DFT results

Calculations on the reaction O-Sb(NMe2)2* + H2O + H2O → O-Sb(NMe2)(OH)* + HNMe2 + H2O (co-reactant's ligand exchange; following O-H* + Sb(NMe2)3 → O-Sb(NMe2)2* + HNMe2; the grafted Sb is bonded to one O of the surface) on hydroxylated (101) surface of α-cristobalite SiO2, 4.9 OH nm⁻², all single silanols (1.63 nm² cell) with RPBE//r2SCAN+rVV10 (remark: r2SCAN+rVV10 missed its lab check on barriers) yield a ΔE‡ (from the adsorbed state) of 0.67 eV, a saddle-point energy relative to the separated reactants of 0.07 eV, a reverse barrier from the adsorbed products of 0.41 eV and an overall barrier height, largest energy difference between any state and a later, higher one, counting desorption of 0.67 eV.

Calculations on the reaction B(CH3)3(g) → B(CH3)2* + CH3* (dissociative adsorption) at two bonded surface atoms (bare Ge and bare Ge) on otherwise H-terminated Ge(110) (1.36 nm² cell) with RPBE//r2SCAN+rVV10 (remark: r2SCAN+rVV10 missed its lab check on barriers) yield a ΔE‡ (from the adsorbed state) of 1.21 eV, a saddle-point energy relative to the separated reactants of 1.46 eV, a reverse activation energy of 1.46 eV and an energetic span of the reaction path (largest rise from any state to a later one) of 1.46 eV.